Simulation summary

compound  space group  case  theory  remark  EA [eV]
monoclinic As1 Cd1 Cs2 H1  P2₁/m, monoclinic  (010) facet, 6.7-Å-thick slab  DFT-PBEsol  -  1.6
cubic tin fluoride (SnF₃)  Fm3̄m, cubic  (001) facet, 13.0-Å-thick slab  DFT-PBEsol  -  5.1
ScSbSe2Te  Cm  sheet, 2 layers  HSE06+D3(BJ)  doubtful  4.3
tetragonal magnesium copper phosphide (MgCuP)  P4/nmm, tetragonal  (001) facet, 12.2-Å-thick slab  mTASK  -  0.8